Calculated properties

Task: estimate the PET-OMat-S+D3(BJ) (machine-learned potential) result for lithium calcium antimonide (LiCaSb) [P4/nmm] (+2% (001) biaxial strain).
Answer: lowest ω_opt(Γ) (< 0 if imaginary) 83.26 cm-1

Q: What does PET-MAD-S 1.6 (machine-learned potential) give for Al3 As1 P2 [Pmm2] (+2.4% shear, axes [001] and [100])?
A: The lowest ω_opt(Γ) (< 0 if imaginary) is 76.82 cm-1.

Task: estimate the PET-MAD-S 1.6 (machine-learned potential) result for fluorite-type tin dioxide.
Answer: lowest ω_opt(Γ) (< 0 if imaginary) 310.3 cm-1

Task: estimate the DFT-PBEsol result for VFeSb [F-43m] (on the lattice of NbFeSb).
Answer: lowest ω_opt(Γ) (< 0 if imaginary) 184.8 cm-1

Q: What does DFT (LDA) give for InLiO [P4/mmm] (at 7.5 GPa)?
A: The lowest ω_opt(Γ) (< 0 if imaginary) is 75.73 cm-1.

Q: What does DFT-PBEsol give for Ge3 O8 Ti1 [C2/m]?
A: The lowest ω_opt(Γ) (< 0 if imaginary) is 117.6 cm-1, the average ε∞ is 5.205 and the directionally averaged long-wavelength refractive index is 2.281.

Q: What does MACE-MPA-0+D3(BJ) (machine-learned potential) give for aluminum indium gallium oxide (AlIn2GaO6) [R3]?
A: The lowest ω_opt(Γ) (< 0 if imaginary) is 134.7 cm-1.

Task: estimate the DFT (LDA) result for tetradymite-type Sb2SeTe2 [R-3m] (+3.6% uniaxial strain along [0001], other dimensions held).
Answer: lowest ω_opt(Γ) (< 0 if imaginary) 47.20 cm-1

Q: What does vdW-DF-cx give for MgZn2O3 [P3m1] (+1.5% biaxial strain in the (0001) plane, other dimensions held)?
A: The lowest ω_opt(Γ) (< 0 if imaginary) is 87.55 cm-1.

Task: estimate the DFT-PBE result for high-temperature tetragonal niobium oxyphosphate (-3% (001) biaxial strain).
Answer: lowest ω_opt(Γ) (< 0 if imaginary) -90.41 cm-1

Task: estimate the MACE-MPA-0 (machine-learned potential) result for sodium tantalum niobium oxide (Na2TaNbO6) [R3].
Answer: lowest ω_opt(Γ) (< 0 if imaginary) 89.15 cm-1

Task: estimate the DFT-PBE result for the Co-Ga-Al compound Co2GaAl [P4/mmm] (-1% (110) biaxial strain).
Answer: lowest ω_opt(Γ) (< 0 if imaginary) 182.9 cm-1

Task: estimate the DFT-PBE result for LiCa4GaAs4 [Cm] (+0.8% uniaxial strain along [001]).
Answer: lowest ω_opt(Γ) (< 0 if imaginary) 78.44 cm-1

Task: estimate the DFT-r2SCAN result for the Th-Hg compound ThHg2 [P63/mmc] (-1.2% (10-10) biaxial strain).
Answer: lowest ω_opt(Γ) (< 0 if imaginary) 58.39 cm-1

Task: estimate the rev-vdW-DF2 result for SnC (tin carbide) [P63/mmc].
Answer: lowest ω_opt(Γ) (< 0 if imaginary) -46.72 cm-1

Task: estimate the SevenNet-0 (machine-learned potential) result for the Fe-Co-Ni compound Fe2CoNi [Pmm2].
Answer: lowest ω_opt(Γ) (< 0 if imaginary) 70.00 cm-1

Task: estimate the DFT-r2SCAN result for Ge4Si [I-4m2].
Answer: lowest ω_opt(Γ) (< 0 if imaginary) 69.04 cm-1

Task: estimate the MACE-MPA-0 (machine-learned potential) result for calcium magnesium zinc nitride (CaMgZnN2) [P2/c].
Answer: lowest ω_opt(Γ) (< 0 if imaginary) 93.51 cm-1

Q: What does MACE-MPA-0 (machine-learned potential) give for GeSi3 [P-4m2] (-3% biaxial strain in the (100) plane)?
A: The lowest ω_opt(Γ) (< 0 if imaginary) is 122.8 cm-1.

Q: What does rev-vdW-DF2 give for moncheite (platinum ditelluride) (uniaxial [0001] strain of +2%)?
A: The lowest ω_opt(Γ) (< 0 if imaginary) is 102.3 cm-1.

Q: What does DFT-PBEsol give for alpha-quartz silica?
A: The lowest ω_opt(Γ) (< 0 if imaginary) is 121.4 cm-1, the average ε∞ is 2.481, the directionally averaged long-wavelength refractive index is 1.575 and the birefringence n∥ − n⊥ relative to the optic axis is 0.009.
Experiment gives it an electronic permittivity of 2.4 (α-quartz), a refractive index of 1.544 (quartz, at 589 nm, birefringent) and a size of the birefringence of 0.00906 (quartz, single crystal, at 632.8 nm).

Q: What does MACE-MPA-0 (machine-learned potential) give for HfMoCN [P3m1] (remark: doubtful: it relaxed to a cell whose proportions differ from the given one's by over 8%)?
A: The lowest ω_opt(Γ) (< 0 if imaginary) is 105.8 cm-1.

Task: estimate the PET-OMat-S (machine-learned potential) result for barium rhenium hydride (Ba3ReH7) [P63/mmc].
Answer: lowest ω_opt(Γ) (< 0 if imaginary) -31.39 cm-1

Q: What does MACE-MPA-0+D3(BJ) (machine-learned potential) give for MgZnCl4 [C2/m] (+1.6% biaxial strain in the (100) plane)?
A: The lowest ω_opt(Γ) (< 0 if imaginary) is 87.98 cm-1.